{"compound": "GaClF2", "space_group": "P4/ncc", "method": "r2SCAN", "mean electron effective mass [m_e]": 0.48}
{"compound": "(310) Mg4GeS2 surface", "space_group": "Fd-3m", "method": "r2SCAN", "surface energy [J/m2]": 0.41}
{"compound": "Ba2LaCeTi2N6", "space_group": "P21", "method": "HSE06", "calculated least direct gap [eV]": 2.01, "calculated band gap with spin-orbit coupling [eV]": 1.95}
{"compound": "(0001) Ni2GeSi3 surface", "space_group": "R3m", "system": "sites: 2", "method": "RPA, on RPBE's structures", "adsorption energy of CO in the RPA [eV]": 0.11}
{"compound": "ErRu3Si2", "space_group": "Imma", "method": "r2SCAN", "remark": "4f moments left out; the magnetic order is undecided", "net magnetic moment [μB/atom]": 0.14}
{"compound": "CsNO3", "space_group": "Pa-3", "method": "PBEsol", "bulk modulus [GPa]": 17, "lab value": "CsNO3 (P31): bulk modulus 19.2 GPa"}
{"compound": "CdAl2SiP4", "space_group": "Pc", "method": "HSE06", "calculated band gap [eV]": 2.14}
{"compound": "Dy5W(BO3)6", "space_group": "P-1", "method": "r2SCAN", "formation energy [eV/atom]": -3.11}
{"compound": "Be2AsI", "space_group": "I-42d", "method": "r2SCAN", "density [g/cm³]": 4.35, "energy above competing phases [meV/atom]": 95, "cohesive energy [eV/atom]": 3.20}
{"compound": "W7Te12S14", "space_group": "P3", "method": "HSE06", "calculated least direct gap [eV]": 1.20, "calculated band gap with spin-orbit coupling [eV]": 0.59}
{"compound": "Sr2Hf3Zn7", "space_group": "P-3m1", "method": "r2SCAN+rVV10", "density [g/cm³]": 7.26, "energy above competing phases [meV/atom]": 12, "cohesive energy [eV/atom]": 3.23, "states at Fermi level [per eV per atom]": 0.46}
{"compound": "ZnV2O6", "space_group": "Ccce", "method": "r2SCAN+rVV10", "formation energy [eV/atom]": -2.26}
{"compound": "Cu2SiSe3", "space_group": "Cc", "system": "H_i defect", "method": "the study of a defect (r2SCAN+rVV10, against HSE06's band edges)", "defect's formation energy in mid-gap, under the growth that favours it [eV]": 1.33, "formation energy of interstitial H⁺ at the valence-band top [eV]": 1.26}
{"compound": "ZrTiC2", "space_group": "R-3m", "method": "a learned potential, on slabs that it relaxed and DFT didn't", "mean surface energy of the equilibrium shape, from slabs that a learned potential relaxed and DFT didn't [J/m²]": 2.02, "share of the equilibrium shape on its main form of face, from slabs that a learned potential relaxed and DFT didn't [%]": 100, "flatness of the equilibrium shape, from slabs that a learned potential relaxed and DFT didn't": 1.01, "elongation of the equilibrium shape, from slabs that a learned potential relaxed and DFT didn't": 1, "sphericity of the equilibrium shape, from slabs that a learned potential relaxed and DFT didn't": 0.81}
{"compound": "TlBaCaY(C2O4)4·8H2O", "space_group": "I-4", "method": "derived from HSE06, and from the study of self-trapping (r2SCAN+rVV10, with the carrier's self-interaction removed), with any spin-orbit correction", "calculated band gap, with any spin-orbit shift, less the depth of the self-trapped hole's level [eV]": 1.85}
{"compound": "Pt2SnGe", "space_group": "Pmmn", "method": "r2SCAN", "volume [Å³/atom]": 18.7}
{"compound": "ZnBeSe2", "space_group": "I-42d", "method": "r2SCAN+rVV10", "formation energy [eV/atom]": -0.88}
{"compound": "MgSb2O6", "space_group": "P-31m", "method": "r2SCAN", "shear modulus [GPa]": 70, "Young's modulus [GPa]": 179}
{"compound": "GaPaSe4", "space_group": "P4/nbm", "method": "r2SCAN", "calculated least direct gap [eV]": 0.86}
{"compound": "Al2Si2O7", "space_group": "P-31m", "system": "F_i defect", "method": "the study of a defect (r2SCAN, against HSE06's band edges, with one trapped carrier's self-interaction removed)", "defect's formation energy in mid-gap, under the growth that favours it [eV]": 1.83, "mid-gap cost of interstitial F from its element [eV]": -1.32}
{"compound": "SnSe2", "space_group": "I41/acd", "method": "r2SCAN+rVV10", "bulk modulus [GPa]": 18}
{"compound": "Ca4Sc3Ir2O4", "space_group": "I4/mmm", "method": "r2SCAN", "net magnetic moment [μB/atom]": 0.00}
{"compound": "ThAu2InAl", "space_group": "P4/nmm", "method": "r2SCAN", "formation energy [eV/atom]": -0.69}
{"compound": "Sc2MgSb2Te", "space_group": "Immm", "method": "r2SCAN", "net magnetic moment [μB/atom]": 0.00}
{"compound": "SrMgGe", "space_group": "P4/nmm", "method": "r2SCAN", "calculated band gap [eV]": 0.00}
{"compound": "Sc2(SeO3)3", "space_group": "P63/m", "method": "r2SCAN+rVV10", "mean surface energy of the equilibrium shape [J/m²]": 0.53, "flatness of the equilibrium shape": 1.15, "elongation of the equilibrium shape": 1, "formation energy of a 5 nm particle [eV per atom]": -1.907}
{"compound": "TaNbSb", "space_group": "P4/nmm", "method": "r2SCAN", "shear modulus [GPa]": 32, "Young's modulus [GPa]": 79}
{"compound": "SrPdBN", "space_group": "P4/nmm", "method": "r2SCAN", "density [g/cm³]": 6.13, "energy above competing phases [meV/atom]": 17, "cohesive energy [eV/atom]": 5.21, "states at Fermi level [per eV per atom]": 0.05}
{"compound": "AgHgVO4", "space_group": "Imma", "method": "HSE06", "calculated band gap [eV]": 2.14}
{"compound": "Ba2ZrNbO6", "space_group": "R3", "method": "HSE06", "calculated band gap [eV]": 1.83}
{"compound": "wurtzite BAs", "system": "H_i defect", "method": "r2SCAN+rVV10, against HSE06's band edges", "defect's donor level, below the conduction-band bottom [eV]": 1.53, "defect's acceptor level, above the valence-band top [eV]": 0.65, "defect's deepest level, from the nearer band edge [eV]": 0.65, "formation energy of interstitial H⁺ at the valence-band top [eV]": 2.66}
{"compound": "CaScAl3O7", "space_group": "P-1", "method": "HSE06", "net magnetic moment [μB/atom]": 0.00}